the gas-phase dissociative ionization e⁻ + CoCp(N2) → CoCp⁺ + N2 + 2 e⁻
functional: CCSD(T)//ωB97X-D3(BJ)
remark: not checked against measurements; some of this molecule's thresholds have a large triples correction
thermochemical threshold energy at 0 K: 7.95 eV

gas-phase dissociative electron attachment e⁻ + V(NtBu)I3 → VI3⁻ + NtBu
functional: B2GP-PLYP-D3(BJ)//ωB97X-D3(BJ)
remark: not checked against measurements; the double hybrid and the other functionals disagree
thermochemical threshold energy at 0 K: 2.47 eV

electron-induced cleavage of a free Cr(CO)5(OH2) molecule into neutral Cr(CO)4(OH2), the CO⁺ fragment ion and 2 outgoing electrons
functional: PBE0-D3(BJ)//ωB97X-D3(BJ)
remark: not checked against measurements
thermochemical threshold energy at 0 K: 15.48 eV

the gas-phase dissociative ionization e⁻ + TaF5(NH3) → TaF5⁺ + NH3 + 2 e⁻
functional: CCSD(T)//ωB97X-D3(BJ)
remark: not checked against measurements
thermochemical threshold energy at 0 K: 14.76 eV

the gas-phase ion-pair formation e⁻ + NbCl5(PMe3) → NbCl5⁻ + PMe3⁺ + e⁻
functional: PBE0-D3(BJ)//ωB97X-D3(BJ)
remark: not checked against measurements
thermochemical threshold energy at 0 K: 5.82 eV

the gas-phase dissociative ionization e⁻ + SnCl2(NMe2) → SnCl2 + NMe2⁺ (rearranged) + 2 e⁻
functional: ωB97M-V//ωB97X-D3(BJ)
remark: not checked against measurements
thermochemical threshold energy at 0 K: 6.79 eV

gas-phase dissociative electron attachment e⁻ + TeMePh → TePh + CH3⁻
functional: CCSD(T)//ωB97X-D3(BJ)
remark: not checked against measurements
thermochemical threshold energy at 0 K: 2.10 eV

gas-phase dissociative electron attachment e⁻ + YEt2(OH) → YEt2⁻ (rearranged) + OH
functional: CCSD(T)//ωB97X-D3(BJ)
remark: not checked against measurements
thermochemical threshold energy at 0 K: 4.59 eV